Crystal  System  Functional  Remark  Result
bond cleavage in adsorbed CH3CH2CH yielding CH3CH2C* + H* on the Mo/Si termination of tetragonal MoSi2(110)  -  RPBE//rev-vdW-DF2  -  reaction barrier measured from the adsorbed reactant 0.18 eV
Si2Cl6 adsorbed on Si-terminated C54-TiSi2(111) precovered with 5.1 I per nm²  1.36 nm² cell  optB88-vdW//rev-vdW-DF2  the same calculation in rev-vdW-DF2 missed its lab check on clean surfaces  adsorption energy E_ads (negative = bound) -0.68 eV; adsorption energy relative to that on the clean surface (positive = destabilized) -0.04 eV
cubic GaAs  Ir at the Ga position (IrGa), net spin 0 μB at charge +2 and 1 μB at charge +1  r2SCAN  such values missed their lab check  Franck–Condon relaxation energy in charge state +2 after a vertical transition from charge state +1 0.12 eV; HR factor, q = +2, starting at the q = +1 geometry 8.6; ħω_eff, charge state q = +2, along the +2/+1 configuration coordinate 13 meV; Franck–Condon relaxation energy in charge state +1 after a vertical transition from charge state +2 0.13 eV; HR factor, q = +1, starting at the q = +2 geometry 8.8; ħω_eff, charge state q = +1, along the +2/+1 configuration coordinate 14 meV
InAs (F-43m) with Sc on 3.12% of the In sites (5.6×10²⁰ cm⁻³)  periodic array of neutral dopants, at the undoped r2SCAN+rVV10 lattice, no spin-orbit coupling  TASK on r²SCAN geometries  not checked against measurements  ratio of doped to pristine conduction band velocity where EF would lie with one electron per dopant, corrected for the array's zone folding 0.89; fraction of spectral weight remaining in the unfolded conduction band at the one-electron-per-dopant filling level 86 %; proportion of conduction-band wavefunction weight on Sc sites at EF assuming one electron per dopant 5.1 %; fraction of the conduction band on the replaced host atom prior to doping, at the filling level for one electron per dopant 1.8 %